## Rh2VTa (P4/mmm, tetragonal)
DFT (LDA) results
remark: doubtful: it includes the strain energy of another functional's geometry
energy relative to the composition-weighted average of VRh and TaRh in their P4/mmm forms: -4.128 meV per atom

## Rh4V3Ta (I4/mmm, tetragonal)
DFT (LDA) results
remark: doubtful: it includes the strain energy of another functional's geometry
energy relative to the composition-weighted average of VRh and TaRh in their P4/mmm forms: 14.87 meV per atom